Calculated properties

Task: estimate the r2SCAN+rVV10 result for NaCaBiBr6 in P-31c.
Answer: main component Vzz of the EFG tensor at Na 0.031 ×10²¹ V/m², (Vxx − Vyy)/Vzz at the Na site 0.00, magnitude of the Na quadrupole coupling constant 0.078 MHz, maximum sodium nuclear quadrupole resonance (NQR) frequency 0.039 MHz, main component Vzz of the EFG tensor at Ca 0.29 ×10²¹ V/m² and (Vxx − Vyy)/Vzz at the Ca site 0.00

Task: estimate the r²SCAN result for Ag₂CuS₄Sn in I-4.
Answer: main component Vzz of the EFG tensor at S 10.7 ×10²¹ V/m², (Vxx − Vyy)/Vzz at the S site 0.13, magnitude of the S quadrupole coupling constant 17.9 MHz and maximum sulfur nuclear quadrupole resonance (NQR) frequency 9.00 MHz